[PBE] α-lithium aluminum oxide, neutral vacant Li site (Va_Li), 64-atom host supercell, chemical potentials taken from the elemental phases (remark: doubtful: it includes the strain energy of another functional's geometry): defect formation enthalpy ΔHf = 5.01 eV
[r2SCAN] orthorhombic C1 N3 Nb2 Ti2 [Cmmm], neutral vacant N site (Va_N) (next to 2 Nb and 4 Ti), 32-atom host supercell, chemical potentials taken from the elemental phases (remark: doubtful: it includes the strain energy of another functional's geometry): defect formation enthalpy ΔHf = 2.24 eV
[PBEsol] tetragonal Hf1 O8 Ti1 Zr2 [I-4], neutral antisite Hf on the Zr sublattice (Hf_Zr) (4-fold site), 24-atom host supercell, chemical potentials taken from the elemental phases (remark: doubtful): defect formation enthalpy ΔHf = -0.30 eV
[r2SCAN+D4] monoclinic S1 Se2 Te1 Zn4 [Pm], neutral antisite Te on the Se sublattice (Te_Se) (site 1 of 2), 32-atom host supercell, chemical potentials taken from the elemental phases (remark: doubtful: it includes the strain energy of another functional's geometry): defect formation enthalpy ΔHf = 0.70 eV
[SCC-DFTB (tight binding)] triclinic Si (silicon) [P-1], neutral vacancy (Va_Si) (site 1 of 4), 32-atom host supercell, chemical potentials taken from the elemental phases: defect formation enthalpy ΔHf = 3.78 eV
[PBE] triclinic Cd6 Se5 Te1 [P1], neutral vacant Se site (Va_Se) (site 5 of 5), 24-atom host supercell, chemical potentials taken from the elemental phases (remark: doubtful: it includes the strain energy of another functional's geometry): defect formation enthalpy ΔHf = 2.61 eV
[PBEsol] monoclinic Ge3 N8 Si3 [C2], neutral vacant N site (Va_N) (site 4 of 4), 28-atom host supercell, chemical potentials taken from the elemental phases (remark: doubtful: it includes the strain energy of another functional's geometry): defect formation enthalpy ΔHf = 4.15 eV
[PBE] orthorhombic Ge2 O8 Si1 W1 [Immm], neutral antisite Si on the Ge sublattice (Si_Ge), 24-atom host supercell, chemical potentials taken from the elemental phases: defect formation enthalpy ΔHf = -2.36 eV
[WC] rock-salt yttrium arsenide, neutral interstitial Li atom (Liᵢ), 32-atom host supercell, Y-rich regime (remark: doubtful: it includes the strain energy of another functional's geometry): defect formation enthalpy ΔHf = 0.55 eV
[rev-vdW-DF2] monoclinic Se1 Te1 W1 [Pm], neutral vacant W site (Va_W) (next to 5 Se and 1 Te), 24-atom host supercell, chemical potentials taken from the elemental phases: defect formation enthalpy ΔHf = 3.53 eV
[vdW-DF-C09] Ge2N2O [Cmc21], neutral Ge vacancy, 30-atom cell, from the pure elements (remark: doubtful: it includes the strain energy of another functional's geometry): defect formation enthalpy ΔHf = 9.29 eV
[PBEsol+D3] trigonal Bi3 Se1 Te2 [P3m1], neutral vacant Bi site (Va_Bi) (site 3 of 6), 36-atom host supercell, chemical potentials taken from the elemental phases (remark: doubtful: it includes the strain energy of another functional's geometry): defect formation enthalpy ΔHf = 2.31 eV
[PBEsol+D3(BJ)] monoclinic Ge1 O4 Si1 [P2₁/c], neutral vacant O site (Va_O) (next to 2 Ge and 1 Si), 36-atom host supercell, chemical potentials taken from the elemental phases (remark: doubtful: it includes the strain energy of another functional's geometry): defect formation enthalpy ΔHf = 5.16 eV
[PBEsol] monoclinic Hg2 S4 Se1 Zn3 [Cm], neutral vacant S site (Va_S) (site 2 of 4), 30-atom host supercell, chemical potentials taken from the elemental phases: defect formation enthalpy ΔHf = 1.31 eV
[PBE+D3] orthorhombic CaMgSi (calcium magnesium silicide) [Pnma], neutral antisite Mg on the Si sublattice (Mg_Si), 24-atom host supercell, chemical potentials taken from the elemental phases (remark: doubtful: it includes the strain energy of another functional's geometry): defect formation enthalpy ΔHf = 2.31 eV
[r2SCAN+D3(BJ)-ATM] trigonal Cl1 P1 Zr1 [P3m1], neutral vacant Cl site (Va_Cl), biaxially strained by +2.4% in the (0001) plane, supercell of 27 atoms, pure-element chemical potentials: defect formation enthalpy ΔHf = 4.19 eV